First-principles data

Formula	Case	Theory	Remark	Core-level Ga 2p binding-energy shift (relative to its element's mean in the defect-free film) [eV]
InGaZnO4 (amorphous)	Ga atom (with a share of the trapped electrons; neighbours O at 1.87, 1.93, 1.97 and 2.28 Å; nearest metal Ga at 2.51 Å; 1.59 Å from the defect) at an O vacancy (charge 0; the missing O was bonded to 1 In and 2 Ga; nearest metals Ga at 1.6 Å, Ga at 1.8 Å, In at 2.3 Å, Zn at 2.9 Å and Zn at 3.0 Å)	HSE06 ΔSCF on r2SCAN geometries	not checked against measurements; a learned potential made the glass	-0.43